Calculated properties

Formula  Symmetry  Case  Method  Hydrogen interstitial migration energy along the most favorable pathway (machine-learning potential) [eV]
tetragonal SrMoO$_4$  -  ion: H, by: interstitial, directions: 1  a learned potential (on structures that it relaxed and DFT didn't)  0.374
ScZr$_3$N$_4$  Pm$\bar{3}$m  ion: H, by: interstitial, directions: 1  a learned potential (on structures that it relaxed and DFT didn't)  1.14